Computed values

[r²SCAN] (0001)-oriented LiMoN2 surface in P63/mmc: surface energy = 1.11 J/m2
[PBEsol] (201)-oriented Ga2H3NbSbTi8 surface in P4/mmm: surface energy = 1.96 J/m2
[r²SCAN] (01-12)-oriented delafossite CuLaO2 surface: surface energy = 0.60 J/m2
[PBEsol] (11-22)-oriented AsMo2Si surface in P-6m2: surface energy = 2.40 J/m2
[r²SCAN] Cu3VO4 in Pmn21, (230) surface (remark: perhaps lowered by a distortion): surface energy = 0.37 J/m2
[r²SCAN] (20-1)-oriented C3MgN10Si4 surface in P2 (remark: may be polar): surface energy = 1.39 J/m2
[r²SCAN] MnGeO4 in Pmmm, (210) surface (remark: may be polar): surface energy = 1.45 J/m2
[r2SCAN+rVV10] LiAlGe6 in P-1, (21-3) surface: surface energy = 1.13 J/m2
[r²SCAN] (001)-oriented Co2Cu2Sb4Ti3 surface in P-4m2, without spin polarization (remark: may be polar): surface energy = 1.00 J/m2
[r²SCAN] (210)-oriented Fe3V surface in Fm-3m: surface energy = 2.73 J/m2
[r2SCAN+rVV10] Ga2Se3 (gallium(III) selenide) in Cmc21, (110) facet: surface energy = 0.45 J/m2
[r2SCAN+D4] HBr (hydrogen bromide) in Pnma, (101) facet: surface energy = 0.10 J/m2
[r²SCAN] (221)-oriented LiPd2Sn surface in Fm-3m: surface energy = 1.02 J/m2
[r2SCAN+rVV10] In3SbTe2 (IST) in Immm, (011) facet: surface energy = 0.51 J/m2
[r²SCAN] (201)-oriented C3Mo2Ti2 surface in C2/m: surface energy = 2.45 J/m2
[r²SCAN] (10-13)-oriented N3Y2Zr surface in P-3m1: surface energy = 1.62 J/m2